Within HSE06 on r²SCAN geometries, an O atom (bonded to 1 Ga and 3 Zn; 2.88 Å from the defect) at an O vacancy holding two H (charge 0; as two H on metals; the missing O was bonded to 2 In and 2 Zn; nearest metals Zn at 2.1 Å, In at 2.2 Å, Zn at 2.6 Å, In at 3.2 Å and Ga at 3.4 Å) in low-density amorphous InGaZnO$_4$ (5.24 g/cm³) (remark: such values missed their lab check; a learned potential made the glass; includes a lasting rearrangement of the glass) is found to have a ¹⁷O quadrupole coupling constant (C_Q) of -3.18 MHz.
An O atom (bonded to 1 In and 3 Zn at 1.97 to 2.26 Å) in amorphous In-Zn oxide (In:Zn = 1:3) (defect-free, quenched sample 1) was studied in LAK on r²SCAN geometries (remark: such values missed their lab check; a learned potential made the glass), where its ¹⁷O quadrupole coupling constant (C_Q) equals -3.12 MHz.
An O atom (bonded to 4 In; 2.91 Å from the defect) at interstitial H (charge +1; as a hydroxyl; nearest metals In at 2.5 Å, In at 2.6 Å, In at 2.7 Å, In at 2.8 Å and In at 3.0 Å) in amorphous form of In$_2$O$_3$ was studied in HSE06 on r²SCAN geometries (remark: such values missed their lab check; a learned potential made the glass), where its ¹⁷O quadrupole coupling constant (C_Q) equals -2.20 MHz.
Within r²SCAN, an O atom (bonded to 2 In and 2 Zn; 3.60 Å from the defect) at interstitial H (charge -1; as a hydroxyl; nearest metals Zn at 2.3 Å, Zn at 2.4 Å, In at 2.5 Å, Ga at 2.6 Å and Ga at 2.8 Å) in amorphous In-Ga-Zn-O (In:Ga:Zn = 1:1:2) (remark: such values missed their lab check; a learned potential made the glass; it may ionize in a larger cell; metals trap two of the electrons, and in HSE06 such forms are almost never as stable as charge +1) is found to have a ¹⁷O quadrupole coupling constant (C_Q) of -2.10 MHz and an electric field gradient asymmetry parameter of 0.82.
Within LAK on r²SCAN geometries, an O atom (bonded to 2 In, 1 Ga and 1 Zn; 2.96 Å from the defect) at an O vacancy holding one H (charge -1; as H on metal; the missing O was bonded to 2 In and 1 Zn; nearest metals Ga at 1.1 Å, Zn at 1.8 Å, Zn at 2.0 Å, In at 3.3 Å and Zn at 3.4 Å) in amorphous In-Ga-Zn-O (In:Ga:Zn = 3:1:1) (remark: such values missed their lab check; a learned potential made the glass; it may ionize in a larger cell; metals trap two of the electrons, and in HSE06 such forms are almost never as stable as charge +1) is found to have a ¹⁷O quadrupole coupling constant (C_Q) of -3.01 MHz.
Within LAK on r²SCAN geometries, an O atom (bonded to 2 In, 1 Ga and 1 Zn; 3.48 Å from the defect) at interstitial H (charge +1; as a hydroxyl; nearest metals Ga at 2.3 Å, Zn at 2.4 Å, Ga at 2.8 Å, In at 3.1 Å and Zn at 3.2 Å) in amorphous In-Ga-Zn-O (In:Ga:Zn = 4:2:3) (remark: such values missed their lab check; a learned potential made the glass) is found to have a ¹⁷O quadrupole coupling constant (C_Q) of 2.44 MHz.
An O atom (bonded to 2 In and 2 Zn at 1.95 to 2.26 Å) in amorphous In-Ga-Zn-O (In:Ga:Zn = 2:1:2) (quenched sample no. 1, free of defects) was studied in HSE06 on r²SCAN geometries (remark: such values missed their lab check; a learned potential made the glass), where its ¹⁷O quadrupole coupling constant (C_Q) equals -1.74 MHz.
Within r²SCAN, an O atom (bonded to 3 In; 3.87 Å from the defect) at an O vacancy holding two H (charge 0; as two H on metals; the missing O was bonded to 3 In and 1 Zn; nearest metals In at 2.0 Å, In at 2.5 Å, Zn at 2.5 Å, In at 2.7 Å and In at 2.8 Å) in amorphous In-Ga-Zn-O (In:Ga:Zn = 5:1:3) (remark: such values missed their lab check; a learned potential made the glass; includes a lasting rearrangement of the glass) is found to have a ¹⁷O quadrupole coupling constant (C_Q) of 3.93 MHz and an electric field gradient asymmetry parameter of 0.76.
Within r²SCAN, an O atom (bonded to 3 Ga; 3.49 Å from the defect) at interstitial H (charge -1; as H on metal; nearest metals In at 1.8 Å, In at 2.0 Å, Ga at 2.8 Å, In at 3.1 Å and Zn at 3.2 Å) in amorphous In-Ga-Zn-O (In:Ga:Zn = 2:2:1) (remark: such values missed their lab check; a learned potential made the glass; usually not the lowest form at this charge) is found to have a ¹⁷O quadrupole coupling constant (C_Q) of 5.96 MHz and an electric field gradient asymmetry parameter of 0.67.
An O atom (bonded to 2 In and 1 Zn; 3.75 Å from the defect) at an O vacancy (charge 0; the missing O was bonded to 2 In and 2 Zn; nearest metals Zn at 1.6 Å, Zn at 1.9 Å, In at 2.1 Å, In at 2.5 Å and Ga at 3.4 Å) in amorphous In-Ga-Zn-O (In:Ga:Zn = 2:1:1) was studied in HSE06 on r²SCAN geometries (remark: such values missed their lab check; a learned potential made the glass), where its ¹⁷O quadrupole coupling constant (C_Q) equals 2.04 MHz.
An O atom (bonded to 4 Zn; 2.58 Å from the defect) at an O vacancy holding one H (charge -1; as H on metal; the missing O was bonded to 1 Ga and 2 Zn; nearest metals Zn at 1.6 Å, Zn at 1.7 Å, Zn at 2.1 Å, Zn at 2.2 Å and Zn at 3.3 Å) in amorphous In-Ga-Zn-O (In:Ga:Zn = 1:1:4) was studied in HSE06 on r²SCAN geometries (remark: such values missed their lab check; a learned potential made the glass; it may ionize in a larger cell; metals trap two of the electrons, and in HSE06 such forms are almost never as stable as charge +1; includes a lasting rearrangement of the glass), where its ¹⁷O quadrupole coupling constant (C_Q) equals -2.64 MHz.